First-principles data

Calculations on CoCl on CoSi2(111) with Si termination and an I precoverage of 6.3 per nm² (supercell area of 1.12 nm²) with rev-vdW-DF2 (remark: the layer has a lower arrangement that the search missed) yield a minimum bond length from adsorbed-species cobalt to surface silicon of 2.22 angstrom, a shortest Co_ads–Co_surf distance of 2.59 angstrom, a minimum bond length from adsorbed-species chlorine to surface silicon of 2.27 angstrom and a Co–Cl bond distance in the adsorbate of 2.36 angstrom.
With rev-vdW-DF2, we obtain for Co(iPr-amd)2 adsorbed on Co/Si-terminated CoSi(100) precovered with 10.2 H per nm² (1.56 nm² cell, iPr-amd: N,N'-diisopropylacetamidinate) (remark: close to its periodic image, so may depend on the cell's size) a minimum bond length from adsorbed-species cobalt to surface silicon of 2.24 angstrom, a shortest Co_ads–Co_surf distance of 2.50 angstrom, a minimum bond length from adsorbed-species nitrogen to surface silicon of 1.88 angstrom, a minimum bond length from adsorbed-species nitrogen to surface cobalt of 2.00 angstrom, a max. C-C bond length (adsorbate) of 1.54 angstrom and a longest C–N bond in the adsorbed species of 1.51 angstrom.